Simulation summary

Compound	Space group	Functional	Result
ZrZn3	P63/mmc	DFT (r2SCAN)	average net Bader charge per Zr atom 1.39 e; average net Bader charge per Zn atom -0.46 e
triclinic C22H18CuN2O18Yb2	No. 2	r2SCAN+rVV10	average net Bader charge per N atom -1.33 e; average net Bader charge per H atom 0.21 e; average net Bader charge per Yb atom 2.25 e; average net Bader charge per Cu atom 1.21 e; average net Bader charge per C atom 0.72 e; average net Bader charge per O atom -1.27 e
triclinic Fe4 Ni5 Rh2	No. 2	DFT (r2SCAN)	average net Bader charge per Fe atom 0.46 e; average net Bader charge per Ni atom -0.14 e; average net Bader charge per Rh atom -0.56 e
cubic Cl6 Cr1 In2 Li1	No. 225	r2SCAN+U	average net Bader charge per Li atom 0.92 e; average net Bader charge per In atom 0.85 e; average net Bader charge per Cr atom 1.68 e; average net Bader charge per Cl atom -0.72 e
BaSrCaMoO6	F-43m	DFT (r2SCAN)	average net Bader charge per Ba atom 1.60 e; average net Bader charge per Sr atom 1.67 e; average net Bader charge per Ca atom 1.55 e; average net Bader charge per Mo atom 2.90 e; average net Bader charge per O atom -1.29 e
hexagonal Mg14 Sn1 Zn1	No. 187	DFT (r2SCAN)	average net Bader charge per Zn atom -2.44 e; average net Bader charge per Sn atom -3.26 e
SrPdGa2Si	Imm2	DFT (r2SCAN)	average net Bader charge per Sr atom 1.36 e; average net Bader charge per Pd atom -0.80 e; average net Bader charge per Ga atom -0.08 e; average net Bader charge per Si atom -0.41 e
BeP2N4	R-3	DFT (r2SCAN)	average net Bader charge per Be atom 1.74 e; average net Bader charge per P atom 3.65 e; average net Bader charge per N atom -2.26 e
monoclinic H2 Rb2 Se1	No. 15	r2SCAN+rVV10	average net Bader charge per Rb atom 0.77 e; average net Bader charge per H atom -0.03 e; average net Bader charge per Se atom -1.49 e
RhSi3As2	P1	DFT (r2SCAN)	average net Bader charge per Rh atom -0.78 e; average net Bader charge per Si atom 0.90 e; average net Bader charge per As atom -0.96 e
RbKPaCl6	P-31c	r2SCAN+rVV10	average net Bader charge per Rb atom 0.89 e; average net Bader charge per K atom 0.87 e; average net Bader charge per Pa atom 2.50 e; average net Bader charge per Cl atom -0.71 e
hexagonal Al3 Zn1 Zr2	No. 194	DFT (r2SCAN)	average net Bader charge per Zr atom 1.01 e; average net Bader charge per Zn atom -1.21 e; average net Bader charge per Al atom -0.27 e
orthorhombic Al2 Au1 Cu5	No. 55	DFT (r2SCAN)	average net Bader charge per Cu atom -0.36 e; average net Bader charge per Au atom -1.48 e; average net Bader charge per Al atom 1.64 e
triclinic Ba3 O9 Ta2 Ti1	No. 2	r2SCAN+U	average net Bader charge per Ba atom 1.58 e; average net Bader charge per Ti atom 1.82 e; average net Bader charge per Ta atom 2.88 e; average net Bader charge per O atom -1.37 e
LaMo(PO4)2	P-3m1	r2SCAN+U	average net Bader charge per La atom 2.31 e; average net Bader charge per Mo atom 2.14 e; average net Bader charge per P atom 3.90 e; average net Bader charge per O atom -1.53 e
monoclinic F9 Ni1 Sn3	No. 9	r2SCAN+U	average net Bader charge per Ni atom 1.49 e; average net Bader charge per Sn atom 1.82 e; average net Bader charge per F atom -0.77 e
MnTi4(PO4)6	R-3	r2SCAN+U	average net Bader charge per Mn atom 1.63 e; average net Bader charge per Ti atom 2.51 e; average net Bader charge per P atom 3.91 e; average net Bader charge per O atom -1.47 e
tetragonal In6 Pt4 Y1	No. 121	DFT (r2SCAN)	average net Bader charge per Y atom 1.79 e; average net Bader charge per Pt atom -1.27 e; average net Bader charge per In atom 0.55 e
orthorhombic Fe5 Si1	No. 65	DFT (r2SCAN)	average net Bader charge per Fe atom 0.05 e; average net Bader charge per Si atom -0.25 e
Ta7Nb2Pd	P-1	DFT (r2SCAN)	average net Bader charge per Ta atom 0.10 e; average net Bader charge per Nb atom 0.17 e; average net Bader charge per Pd atom -1.07 e
hexagonal Gd2 In1	No. 194	DFT (r2SCAN)	average net Bader charge per Gd atom 0.99 e; average net Bader charge per In atom -1.98 e
bikitaite (Li2Al2Si4O11(OH)2·H2O)	No. 1	DFT (r2SCAN)	average net Bader charge per Li atom 0.90 e; average net Bader charge per Al atom 2.58 e; average net Bader charge per H atom 0.62 e; average net Bader charge per Si atom 3.34 e; average net Bader charge per O atom -1.63 e
monoclinic As3 H2 Na1 O12 Zn3	No. 15	DFT (r2SCAN)	average net Bader charge per Na atom 0.89 e; average net Bader charge per Zn atom 1.44 e; average net Bader charge per H atom 0.67 e; average net Bader charge per As atom 2.84 e; average net Bader charge per O atom -1.26 e
hexagonal B2 Co3 Sm1	No. 191	DFT (r2SCAN)	average net Bader charge per Sm atom 1.42 e; average net Bader charge per Co atom -0.14 e; average net Bader charge per B atom -0.50 e
monoclinic Cl3 N1 Se2	No. 14	r2SCAN+rVV10	average net Bader charge per N atom -0.99 e; average net Bader charge per Se atom 1.11 e; average net Bader charge per Cl atom -0.41 e
triclinic Ag2 Ba1 S1 Se3 Ti1	No. 1	r2SCAN+rVV10	average net Bader charge per Ag atom 0.30 e; average net Bader charge per Ba atom 1.51 e; average net Bader charge per Ti atom 1.71 e; average net Bader charge per Se atom -0.93 e; average net Bader charge per S atom -1.02 e
tetragonal Br5 F1 Rb2 Re1	No. 107	r2SCAN+rVV10	average net Bader charge per Rb atom 0.87 e; average net Bader charge per Re atom 1.68 e; average net Bader charge per Br atom -0.55 e; average net Bader charge per F atom -0.69 e
Rb2B12H12	Fm-3	DFT (r2SCAN)	average net Bader charge per Rb atom 0.89 e; average net Bader charge per B atom 0.50 e; average net Bader charge per H atom -0.65 e
Ba2Mg6Al	C2/m	DFT (r2SCAN)	average net Bader charge per Ba atom 1.02 e; average net Bader charge per Mg atom 0.05 e; average net Bader charge per Al atom -2.31 e
C16H18N2	P-1	r2SCAN+rVV10	average net Bader charge per C atom 0.02 e; average net Bader charge per H atom 0.04 e; average net Bader charge per N atom -0.54 e
monoclinic Cl4 Hg2 K2 O3 S1	No. 11	DFT (r2SCAN)	average net Bader charge per K atom 0.89 e; average net Bader charge per Hg atom 0.80 e; average net Bader charge per O atom -1.41 e; average net Bader charge per S atom 3.11 e; average net Bader charge per Cl atom -0.57 e
orthorhombic Ba3 Nb1 P4	No. 62	r2SCAN+rVV10	average net Bader charge per Ba atom 1.33 e; average net Bader charge per Nb atom 1.32 e; average net Bader charge per P atom -1.32 e